Crystal  Symmetry  Case  Method  Result
Ag2BiGaSe4  No. 82  -  HSE  computed lowest direct band-gap energy E_dir 2.227 eV
In4As2PSb  I-4  +2% biaxial strain in the (001) plane  HSE  computed lowest direct band-gap energy E_dir 0.272 eV; strain energy 5.592 meV/atom; average in-plane stress (tensile positive) 1.641 GPa